{"compound": "Hf2NbO8Zr", "space_group": "P-4m2", "method": "optB88-vdW", "remark": "doubtful", "average DOS within approximately ±0.4 eV of the Fermi level [states/eV per atom]": 0.262}
{"compound": "La2MnAlSe6", "space_group": "P4/mmm", "method": "DFT-PBEsol", "volume [A^3/atom]": 22.8}
{"compound": "As2Br3Ca6Cl3", "space_group": "Pmmm", "system": "ε_biax = -4.5% in the (001) plane", "method": "DFT-PBEsol", "effective mass of electrons [m0]": 0.33}
{"compound": "Pb5Zr3Ti2O15 (PZT 60/40)", "space_group": "Cm", "method": "DFT-PBEsol", "calculated energy band gap [eV]": 2.68}
{"compound": "BaSr2Zr3O9", "space_group": "P-3m1", "method": "DFT-HSE06", "calculated minimum direct band gap [eV]": 5.039}
{"compound": "GeO4Si", "space_group": "Cc", "system": "ε_biax = -1.6% in the (001) plane", "method": "PET-MAD-S 1.6 (machine-learned potential)", "volume [A^3/atom]": 15.0}
{"compound": "GeBiInTe4", "system": "sheet, +2.4% uniaxial strain along a shortest lattice vector", "method": "PW91", "remark": "doubtful", "work function Φ [eV]": 5.02}
{"compound": "SiAs2", "space_group": "Pa-3", "system": "on the lattice of SiP2", "method": "PBE+D3", "VRH Poisson's ratio": 0.296, "longitudinal wave velocity of the polycrystalline aggregate [km/s]": 6.764, "vt (polycrystal) [km/s]": 3.639, "Debye characteristic temperature from elastic data [K]": 484.3}
{"compound": "Al3Ni3Ru2", "space_group": "Pmm2", "method": "PET-OMat-S (machine-learned potential)", "volume [A^3/atom]": 12.6}
{"compound": "MgTiO3 (magnesium titanate)", "space_group": "C2/c", "method": "DFT-PBE", "remark": "doubtful: it includes the strain energy of another functional's geometry", "formation energy per atom [eV per atom]": -2.90, "measured": "MgTiO3 (geikielite, rhombohedral, R-3): formation enthalpy = -1573 kJ/mol (298 K)"}
{"compound": "N2RuZr", "space_group": "P3m1", "system": "at 10 gigapascals", "method": "DFT-PBEsol", "average DOS within approximately ±0.2 eV of the Fermi level [states/eV per atom]": 0.443}
{"compound": "Cu (copper)", "method": "DFT-PBEsol", "crystal density [g/cm3]": 9.216, "mean nearest-neighbour distance [Å]": 2.530, "lattice parameter a [Å]": 3.578, "average distance from the Cu site to its 12 nearest neighbors [Å]": 2.530, "measured": "density = 8.96 g/cm³ (cubic, 298 K), a = 3.61 Å (cubic)"}
{"compound": "4H-silicon carbide", "method": "PBE+D4", "calculated minimum direct band gap [eV]": 3.349, "measured": "SiC (cubic, F-43m): smallest direct gap = 6.0 eV (300 K)"}
{"compound": "Ta3WHfC5", "space_group": "Imm2", "method": "SCAN", "average DOS within approximately ±0.2 eV of the Fermi level [states/eV per atom]": 0.316}
{"compound": "TiO2(B)", "space_group": "C2/m", "system": "at 2 GPa", "method": "DFT-PBE", "calculated energy band gap [eV]": 2.79, "measured": "TiO2 (TiO2 (B), C2/m): band gap = 3.0 eV (n-type)"}
{"compound": "Au3Li", "space_group": "Pm-3m", "method": "DFT-PBEsol", "remark": "without LO-TO splitting", "highest Γ-point phonon frequency [cm-1]": 304}